DFT results

compound, space group, system, functional, remark, result
ordered Hf0.5Zr0.5O2, No. 7, "pair made of C on the O site and Sr on the Hf site, polar orthorhombic phase, Hf and Zr in alternate (001) planes, charge -2, on the O site with 2 Hf at 2.12 to 2.24 Å and 2 Zr at 2.15 to 2.26 Å, atom: Sr with 7 O at 2.32 to 2.89 Å and 1 C at 2.54 Å, part of the defect", r²SCAN ΔSCF, "such values missed their lab check, which had only other elements", Sr 3d BE shift referenced to the strontium-on-hafnium defect with charge -2 0.24 eV; initial-state contribution to the Sr 3d core-level shift relative to substitutional Sr on the Hf site in charge state -2 0.33 eV; final-state component of the Sr 3d CLS (vs. Sr_Hf with q = -2) -0.09 eV
rhombohedral LaAlO3, No. 167, "pair made of N on the O site and Sr on the La site, charge +2, atom: Sr with 11 O at 2.54 to 3.04 Å, 1 N at 2.64 Å and 2 Al at 3.16 to 3.21 Å, part of the defect", r²SCAN ΔSCF, "such values missed their lab check, which had only other elements", Sr 3d BE shift referenced to the strontium-on-lanthanum defect with charge -1 0.53 eV; initial-state contribution to the Sr 3d core-level shift relative to substitutional Sr on the La site in charge state -1 0.51 eV; final-state component of the Sr 3d CLS (vs. Sr_La with q = -1) 0.02 eV